First-principles data

Compound, Space group, Theory, Result
Tl3SmHo2S6 (thallium samarium holmium sulfide), C2/m, r²SCAN+rVV10, per-atom electron population of the occupied Tl(6s) states 1.9; occupied Tl 6s band center relative to the valence band maximum -4.60 eV; per-atom electron population of the occupied Tl(6p) states 0.9; per-atom electron population of the occupied Sm(5d) states 1.8; per-atom electron population of the occupied Ho(5d) states 1.8; per-atom electron population of the occupied S(3p) states 4.7
C5H11Cl2NO2PtS, P1, r²SCAN+rVV10, per-atom electron population of the occupied Cl(3p) states 5.5; occupied Cl 3p band center relative to the valence band maximum -2.01 eV
Ge3AsTe4, Imm2, r²SCAN+rVV10, per-atom electron population of the occupied As(4p) states 3.2; centroid of the occupied As 4p PDOS (EF = 0) -3.65 eV; per-atom electron population of the occupied Te(5s) states 1.8; centroid of the occupied Te 5s PDOS (EF = 0) -11.84 eV; per-atom electron population of the occupied Te(5p) states 4.0; centroid of the occupied Te 5p PDOS (EF = 0) -3.60 eV
Sr5SnSi2 (strontium tin silicide), I4/mcm, r2SCAN, per-atom electron population of the occupied Sn(5s) states 1.7; centroid of the occupied Sn 5s PDOS (EF = 0) -6.60 eV; per-atom electron population of the occupied Sn(5p) states 4.4; centroid of the occupied Sn 5p PDOS (EF = 0) -1.11 eV; per-atom electron population of the occupied Si(3p) states 4.1; centroid of the occupied Si 3p PDOS (EF = 0) -1.40 eV